Computed values

According to HSE06 hybrid DFT, triclinic SnGe4Si (space group P1) has a density of states within about 0.4 eV of the Fermi level of 0.015 states/eV per atom. At the r2SCAN meta-GGA level, monoclinic Ca2MnBiO6 (space group C2/m) shows a density of states within about 0.4 eV of the Fermi level of 0.174 states/eV per atom, a spin polarisation near the Fermi level of 3.62 % and a largest spin moment on one atom of 2.931 μB. According to r2SCAN meta-GGA, arsenic-site germanium (9-fold site) in trigonal HfMoAs (space group P31m) (site fraction 1/9) has a density of states within about 0.4 eV of the Fermi level of 0.518 states/eV per atom. According to SOGGA, Ag substituting for Zn (site 2 of 2) in CaAu6Zn6 (space group C2/m) (1 in 12) has a density of states within about 0.4 eV of the Fermi level of 0.298 states/eV per atom. According to r2SCAN+D4, a neutral gold-site vacancy (next to 2 Ag, 3 Au and 7 Zn) in monoclinic Au5Ag2Zn5 (space group C2/m) (supercell of 36 atoms) has a density of states within about 0.4 eV of the Fermi level of 0.271 states/eV per atom. At the MS-PBEl level, the neutral copper self-interstitial in rhombohedral CuInTe2 (space group R3m) (supercell of 28 atoms) shows a density of states within about 0.4 eV of the Fermi level of 0.188 states/eV per atom. According to DFT-LDA, vanadium-site titanium (site 6 of 6) in trigonal MgV2O4 (space group P3m1) (site fraction 1/12) has a density of states within about 0.4 eV of the Fermi level of 0.656 states/eV per atom, a spin polarisation near the Fermi level of 55.86 %, a net spin moment of the cell of 20.23 μB and a largest spin moment on one atom of 1.482 μB. According to r2SCAN meta-GGA, a neutral tin-site vacancy (site 3 of 3) in tetragonal Ba2Pt3AgSn4 (space group P-4m2) (supercell of 30 atoms) has a density of states within about 0.4 eV of the Fermi level of 0.477 states/eV per atom. At the HSEsol level, Co2PtNi2Al5 (space group P4mm) shows a density of states within about 0.4 eV of the Fermi level of 0.281 states/eV per atom. At the DFT-LDA level, hexagonal BaLaZn4 (space group P6/mmm) shows a density of states within about 0.4 eV of the Fermi level of 0.805 states/eV per atom. At the HISS level, a neutral Sn-on-Nb antisite in NbNi2Sn (space group Fm-3m) (32-atom cell) (remark: doubtful) shows a density of states within about 0.4 eV of the Fermi level of 0.325 states/eV per atom. According to HSE06 hybrid DFT, a neutral Ne interstitial in YZn2Al2 (space group I4/mmm) (25-atom cell) has a density of states within about 0.4 eV of the Fermi level of 0.219 states/eV per atom. According to HSE06 hybrid DFT, Rb substituting for Ba in Ba2Nb5O9 (space group P4/mmm) (1 in 4) has a density of states within about 0.4 eV of the Fermi level of 0.113 states/eV per atom. At the vdW-DF-C09 level, Ga substituting for Sb (6-fold site) in KV3Sb5 (space group P6/mmm) (1 in 15) shows a density of states within about 0.4 eV of the Fermi level of 0.567 states/eV per atom. According to r2SCAN meta-GGA, a neutral Sn vacancy in AgAuSn (space group F-43m) (24-atom cell) has a density of states within about 0.4 eV of the Fermi level of 0.402 states/eV per atom. At the HSEsol level, nitrogen-site carbon (site 3 of 3) in hexagonal Nb2Mo3N5 (space group P-6m2) (site fraction 1/20) shows a density of states within about 0.4 eV of the Fermi level of 0.340 states/eV per atom.